Computed values

Cu3Au-type Ni3Pt by r²SCAN -> electrons per atom (filled shells, Ni 3d) 8.8, band centre from the Fermi level (filled shells, Ni 3d) -2.23 eV, electrons per atom (filled shells, Pt 5d) 9.1, band centre from the Fermi level (filled shells, Pt 5d) -3.99 eV
Al9Fe3La (space group C2/m) by r²SCAN -> electrons per atom (filled shells, La 5d) 2.6, band centre from the Fermi level (filled shells, La 5d) -2.76 eV, electrons per atom (filled shells, La 4f) 0.2, band centre from the Fermi level (filled shells, La 4f) -1.56 eV, electrons per atom (filled shells, Fe 3d) 6.9, band centre from the Fermi level (filled shells, Fe 3d) -2.21 eV